First-principles data

| compound | symmetry | case | theory | result |
|---|---|---|---|---|
| tetragonal Hf2Mo | No. 139 | on the lattice of Ti2Mo | WC | electronic DOS in a window of about ±0.2 eV centered on the Fermi energy 1.294 states/eV per atom; average electron speed at the Fermi level 3.802 10⁵ m/s |
| monoclinic Li2In2S3Se | No. 5 | - | HSE06 | frequency of the lowest Γ-point optical mode (negative values denote imaginary frequencies) 82.92 1/cm |